Task: estimate the RPBE result for cubic ordered Ba0.5Sr0.5TiO3 [Fm-3m, #225].
Answer: ΔEf -2.91 eV per atom

Task: estimate the rVV10 result for defect chalcopyrite Ga2HgSe4.
Answer: ΔEf -0.45 eV per atom